Simulation summary

- Bi(0001) in contact with corundum-type Ga2O3(01−12): r2SCAN+rVV10 separation between the metal and substrate slabs 2.52 angstrom
- Pd(111) on YF3(111) (β-YF3 structure): r2SCAN+rVV10 separation between the metal and substrate slabs 2.06 angstrom
- Mo(110) in contact with Ta2O5(110): r2SCAN+rVV10 separation between the metal and substrate slabs 1.44 angstrom
- TiN(001) in contact with NaCl(001): r2SCAN+rVV10 separation between the metal and substrate slabs 3.12 angstrom
- Au(001) in contact with Zr-terminated CaZrO3(010): r2SCAN+rVV10 separation between the metal and substrate slabs 2.19 angstrom
- In(101) in contact with LaPO4(010): r2SCAN+rVV10 separation between the metal and substrate slabs 2.40 angstrom
- Au(111) in contact with LaAlO3(11−20): r2SCAN+rVV10 separation between the metal and substrate slabs 2.24 angstrom
- Ni(001) in contact with tetragonal zirconia-type HfO2(001): r2SCAN+rVV10 separation between the metal and substrate slabs 1.61 angstrom
- Bi(0001) in contact with KMgF3(110): r2SCAN+rVV10 separation between the metal and substrate slabs 2.64 angstrom
- TiN(001) in contact with YAlO3(100): r2SCAN+rVV10 separation between the metal and substrate slabs 2.05 angstrom
- Co(0001) in contact with NaTaO3(120): r2SCAN+rVV10 separation between the metal and substrate slabs 1.44 angstrom
- Ru(0001) in contact with BaSO4(100): r2SCAN+rVV10 separation between the metal and substrate slabs 2.18 angstrom
- In(101) on Sr-ended SrZrO3(010) (orthorhombic perovskite structure): r2SCAN+rVV10 separation between the metal and substrate slabs 2.73 angstrom
- Sn(100) in contact with polar orthorhombic hafnia-type HfO2(210): r2SCAN+rVV10 separation between the metal and substrate slabs 2.20 angstrom
- Pt3Sn(111) in contact with rutile-type TiO2(100): r2SCAN+rVV10 separation between the metal and substrate slabs 2.66 angstrom
- Nb(110) on ZrO2(111) (baddeleyite structure): r2SCAN+rVV10 separation between the metal and substrate slabs 1.33 angstrom
- Pt(111) in contact with BeO(10−10): r2SCAN+rVV10 separation between the metal and substrate slabs 2.32 angstrom
- Rh(111) in contact with LiNbO3(11−20): r2SCAN+rVV10 separation between the metal and substrate slabs 1.69 angstrom
- Rh(111) in contact with Y2O3(110): r2SCAN+rVV10 separation between the metal and substrate slabs 2.32 angstrom
- Cd(0001) in contact with Y2SiO5(001): r2SCAN+rVV10 separation between the metal and substrate slabs 2.56 angstrom
- K(110) on Hf-ended SrHfO3(101) (orthorhombic perovskite structure): r2SCAN+rVV10 separation between the metal and substrate slabs 1.90 angstrom
- Al3Sc(111) on Al2O3(100) (β-gallia structure): r2SCAN+rVV10 separation between the metal and substrate slabs 2.75 angstrom
- Ce(001) on ZrO2-ended BaZrO3(001) (cubic perovskite structure): r2SCAN+rVV10 separation between the metal and substrate slabs 2.09 angstrom
- La(111) in contact with YOF(0001): r2SCAN+rVV10 separation between the metal and substrate slabs 2.50 angstrom
- K(110) in contact with Al-terminated LiAlO2(101): r2SCAN+rVV10 separation between the metal and substrate slabs 1.04 angstrom
- Re(0001) in contact with CaF2(111): r2SCAN+rVV10 separation between the metal and substrate slabs 2.46 angstrom
- Pb(001) in contact with HfSiO4(100): r2SCAN+rVV10 separation between the metal and substrate slabs 2.53 angstrom
- TiN(001) in contact with AlPO4(10−12): r2SCAN+rVV10 separation between the metal and substrate slabs 2.18 angstrom
- Cu(001) in contact with SnO(001): r2SCAN+rVV10 separation between the metal and substrate slabs 2.18 angstrom
- Pt3Sn(111) in contact with corundum-type Al2O3(0001): r2SCAN+rVV10 separation between the metal and substrate slabs 2.29 angstrom
- Bi(0001) on HfO2(110) (polar orthorhombic hafnia structure): r2SCAN+rVV10 separation between the metal and substrate slabs 2.35 angstrom
- Cr(110) in contact with CaWO4(112): r2SCAN+rVV10 separation between the metal and substrate slabs 1.29 angstrom